Computed values

At the r²SCAN level, BiPtS (P213) shows an energy of formation of -0.36 eV/atom.

According to r²SCAN, the Cl interstitial (Cl_i) in CO3Zr8 (C2/m) (remark: with one O atom pushed out of its site) has a volume that one added Cl atom takes up of 17.9 Å³.

According to r²SCAN, NbCuAl2 (P4/mmm) has a bulk modulus of 148 GPa.

At the HSE level, AsBrCdZn (Pmma) shows a calculated least direct gap of 1.99 eV and a calculated band gap with spin-orbit coupling of 1.96 eV.

At the r2SCAN+rVV10 level, Mo7S16Tc (Amm2) shows a volume of 18.1 Å³/atom.

According to r²SCAN, the (211) surface of W3Mo (Fm-3m) has a surface energy of 3.57 J/m2.

According to r2SCAN+rVV10, ordered Sr0.75Ca0.25HfO3 (Pm) has a shear modulus of 98 GPa and a Young's modulus of 246 GPa.

According to r²SCAN, Al4CoGe2Tb2 (I4/mmm) (remark: 4f moments left out) has a net moment of 0.00 μB/atom.